Q: What does PBEsol give for Ru4Te5Se3 in R3?
A: The polycrystalline transverse sound velocity is 3.143 km/s and the elastic-constant Debye temperature T_D is 382.3 K.

Q: What does rVV10 give for a neutral N vacancy (site 1 of 6) in AlB5N6 in Cm (36-atom cell)?
A: The average displacement of first-nearest-neighbor atoms away from the defect site is 0.067 Å and the greatest distance moved by any host atom is 0.309 Å.

Q: What does LAK give for NbTaN2 in Pmm2?
A: The density of states N(E) averaged over approximately E_F ± 0.4 eV is 0.048 states/eV per atom.

Q: What does LDA give for the Zn2Li2PAs(11-20) surface in R3m (8.3 Å film)?
A: The IP is 4.25 eV.

Task: estimate the PBE+SOC result for bcc iron in Im-3m.
Answer: density of states N(E) averaged over approximately E_F ± 0.4 eV 0.938 states/eV per atom and maximum spin magnetic moment on a single atom 2.241 Bohr magnetons
When Fe (Im-3m) is measured, the ordered moment is 2.2 μB (for Fe, polarized neutron diffraction).

Task: estimate the PBEsol result for the point defect B_S in strontium sulfite in P2_1/m (1 in 6).
Answer: total magnetization of the cell 0.996 Bohr magnetons and maximum spin magnetic moment on a single atom 0.152 Bohr magnetons

Q: What does LDA (VWN) give for the (311) surface of Nb in Im-3m (5.5 Å film) (remark: doubtful: it includes the strain energy of another functional's geometry)?
A: The specific surface energy is 2.88 J/m2.
In the lab, Nb (Im-3m) shows a mean surface energy of 2.1 J/m² (high temperature, printed temperature unit doubtful).

Q: What does HSE03 give for the HZO(010) surface in Pmmn (5.4 Å film)?
A: The computed band gap is 3.78 eV.

Task: estimate the SevenNet-l3i5+D3(BJ) (machine-learned potential) result for GaIn2Se2S in Cm.
Answer: heat of formation -0.54 eV/atom

Task: estimate the LDA result for Sn2InAu in P-6m2.
Answer: density of states N(E) averaged over approximately E_F ± 0.4 eV 0.455 states/eV per atom

Task: estimate the LAK result for a sheet of 2H-SnS2 in P-3m1 (4 layers).
Answer: conduction band minimum below the vacuum level 5.00 eV
Experiment gives SnS2 (P-3m1) an electron affinity of 4.2 eV.

Q: What does PET-MAD-S 1.6 (machine-learned potential) give for the AlInZnO4(11-20) surface in R3m (4.9 Å film)?
A: The specific surface energy is 1.44 J/m2.

Q: What does r²SCAN+D3(BJ) give for SnPb3Ge2P6 in P31m?
A: The m_e* is 0.33 m₀.

Q: What does PBE give for the point defect Cu_Li in ZnFe2LiAs2 in P4mm (1 in 4)?
A: The density of states N(E) averaged over approximately E_F ± 0.4 eV is 0.620 states/eV per atom.

Q: What does PBE give for a 2D sheet of GaIn2Sb3Te9 (remark: doubtful: it includes the strain energy of another functional's geometry)?
A: The heat of formation is -0.15 eV/atom.

Q: What does PBEsol give for the point defect Mg_Mn in Heusler Fe2MnSi (1 in 8)?
A: The cell length a is 5.532 Å, the average bond length at the dopant site (8 nearest neighbors) is 2.459 Å and the ΔV_atom/V_atom is 0.586 %.

Task: estimate the PBEsol result for the (10-10) surface of Co2Cu in P-3m1 (8.5 Å film).
Answer: net spin moment 1.12 μ_B/atom

Task: estimate the optB88-vdW result for the alpha-tin(II) sulfide(110) surface (7.6 Å film).
Answer: specific surface energy 0.51 J/m2

Task: estimate the r2SCAN result for the (11-20) surface of RuNi in R-3m (6.5 Å film).
Answer: density of states N(E) averaged over approximately E_F ± 0.2 eV 1.638 states/eV per atom

Task: estimate the BKS (force field) result for the α-quartz silicon dioxide(0001) surface (5.5 Å film).
Answer: specific surface energy 3.59 J/m2
In experiments on SiO2 (quartz, P3121), the mean surface energy is 0.78 J/m² (powder).

Q: What does HSE06@PBE give for the neutral point defect Ge_Si (site 1 of 2) in GeSi2N4 in Cc (28-atom cell)?
A: The computed largest eigenvalue gap in the neighborhood of the Fermi level is 4.620 eV and the computed E_gap (HOMO-LUMO) is 4.620 eV.

Q: What does PBE give for the (001) surface of LiGe in I41/amd (17.1 Å film)?
A: The computed band gap is 0.00 eV.

Task: estimate the PBEsol result for a (001) film of ScSb (about 12 Å thick, with Lu for the outermost Sc).
Answer: density of states N(E) averaged over approximately E_F ± 0.2 eV 0.183 states/eV per atom

Q: What does PBE+D3(BJ) give for the (11-20) surface of GaAlP2 in P3m1 (3.8 Å film) (remark: doubtful: it includes the strain energy of another functional's geometry)?
A: The specific surface energy is 0.88 J/m2.

Task: estimate the PBE result for the CaSrPBr(110) surface in P4/mmm (6.1 Å film).
Answer: computed lowest direct band-gap energy E_dir 1.248 eV

Task: estimate the PBE+D4 result for the (110) surface of CsCl-type RbBr in Pm-3m (11.5 Å film) (remark: doubtful: it includes the strain energy of another functional's geometry).
Answer: specific surface energy 0.20 J/m2

Q: What does optB88-vdW give for the InSc3YN5(010) surface in Imm2 (9.2 Å film)?
A: The conduction band minimum below the vacuum level is 3.28 eV.

Q: What does PBEsol give for Sn2K2O3 in R-3m?
A: The computed band gap is 1.02 eV.

Q: What does vdW-DF-C09 give for Ga2NP in P3m1?
A: The density of states N(E) averaged over approximately E_F ± 0.2 eV is 0.084 states/eV per atom.

Task: estimate the r2SCAN result for Ga substituting for Si (next to 4 Co, 2 Ni and 2 Si) in CoNiSi2 in Pmc21 (1 in 16).
Answer: density of states N(E) averaged over approximately E_F ± 0.4 eV 0.319 states/eV per atom

Task: estimate the WC result for Ge3Si3N8 in C2.
Answer: computed largest eigenvalue gap in the neighborhood of the Fermi level 3.139 eV and computed E_gap (HOMO-LUMO) 3.139 eV

Task: estimate the PBE result for a (001) film of Mg2ZnO3 (about 9 Å thick ({110} on the underlying cubic axes), with Cd for the outermost Mg).
Answer: IP 4.48 eV